Simulation summary

| compound | symmetry | functional | remark | lattice thermal conductivity anisotropy κ<sub>max</sub>/κ<sub>min</sub> at room temperature (r2SCAN) | κ<sub>lat</sub> along the lowest-conductivity axis (T = 300 K, r²SCAN) [W m⁻¹ K⁻¹] | direction-averaged lattice contribution to the thermal conductivity at room temperature from Boltzmann transport theory at the r2SCAN level [W m⁻¹ K⁻¹] |
|---|---|---|---|---|---|---|
| 8H-Ba<sub>2</sub>CrTaO<sub>6</sub> | - | Boltzmann equation in r²SCAN | without scattering by spins | 1.07 | 5.54 | 5.80 |
| La<sub>3</sub>ZnCrS<sub>7</sub> | P6<sub>3</sub> | Boltzmann equation in r²SCAN | without scattering by spins | 2.18 | 1.47 | 2.04 |